S on O's site in HfZrO4 (Pc) (on the O site with 2 Hf + 2 Zr neighbours at a mean 2.19 Å, net spin 1 μB at charge +5 and 0 μB at charge +4, in a metastable form at charge +5) was studied in HSE06 hybrid DFT (remark: it has rearranged away from the named sites; one charge is never the lowest (negative U); an unsure charge correction; a lower structure may be missing; the host also self-traps holes; such energies were too low in their lab check), where its optical ionization energy (vertical) for hole detrapping from charge +5 equals 1.28 eV. Within HISS, Ti on In's site next to a vacancy of In in bixbyite In2O3 (Ia-3) (on the In site with 6 O neighbours at a mean 2.18 Å and the In site with 6 O neighbours at a mean 2.19 Å, net spin 2 μB at charge +2 and 1 μB at charge +1) (remark: the same atoms are lower as another defect; the host also self-traps holes; such values missed their lab check) is found to have an optical ionization energy (vertical) for hole detrapping from charge +2 of 2.35 eV. Within r2SCAN meta-GGA, the W_Hf–Hᵢ center in monoclinic hafnia (net spin 2 μB at charge -1 and 1 μB at charge -2, in a metastable form at charge -2) (remark: one charge would lose its carrier to a band; such energies were too low in their lab check) is found to have a vertical excitation energy from the defect level to the CBM, initial charge state -2 of 0.93 eV. Ta on Al's site in alpha-Al2O3 (R-3c) (net spin 1 μB at charge -3 and 0 μB at charge -4, in a metastable form at charge -4) was studied in r2SCAN meta-GGA (remark: one charge is never the lowest (negative U); one charge would lose its carrier to a band; such energies were too low in their lab check), where its vertical excitation energy from the defect level to the CBM, initial charge state -4 equals 1.01 eV and its E_em^vert (h⁺ capture, initial q = -4) equals 6.14 eV. The point defect Se_O in β-gallium(III) oxide (C2/m) (on the O site with 4 Ga neighbours at a mean 2.01 Å, net spin 0 μB at charge +4 and 1 μB at charge +3, in a metastable form at charge +3) was studied in DD-r2SCAN (remark: it has rearranged away from the named sites; one charge is never the lowest (negative U); an unsure charge correction; such values missed their lab check), where its vertical excitation energy from the defect level to the CBM, initial charge state +3 equals 4.79 eV. Within HISS, the C_Si–Cl_C center in 4H-silicon carbide (on the hexagonal site of C and the quasi-cubic site of Si, net spin 0 μB at charge +1 and 1 μB at charge 0) (remark: such values missed their lab check) is found to have a vertical excitation energy from the defect level to the CBM, initial charge state 0 of 1.50 eV, an E_em^vert (h⁺ capture, initial q = 0) of 2.18 eV and an optical ionization energy (vertical) for hole detrapping from charge +1 of 3.66 eV. Within r2SCAN meta-GGA, the point defect V_Ti in anatase titanium dioxide (net spin 1 μB at charge -3 and 0 μB at charge -4) (remark: one charge is never the lowest (negative U); the host also self-traps holes; such energies were too low in their lab check) is found to have an optical ionization energy (vertical) for hole detrapping from charge -3 of 1.71 eV. Within DD-r2SCAN, the point defect C_O in hexagonal lanthana (net spin 1 μB at charge +1 and 2 μB at charge 0, in a metastable form at charge 0) (remark: one charge is never the lowest (negative U); such values missed their lab check) is found to have a vertical excitation energy from the defect level to the CBM, initial charge state 0 of 2.37 eV. The S_O–Zr_Si center in low quartz (silica) (net spin 0 μB at charge 0 and 1 μB at charge -1) was studied in HISS (remark: such values missed their lab check), where its vertical excitation energy from the defect level to the CBM, initial charge state -1 equals 2.50 eV, its E_em^vert (h⁺ capture, initial q = -1) equals 6.47 eV and its optical ionization energy (vertical) for hole detrapping from charge 0 equals 8.95 eV.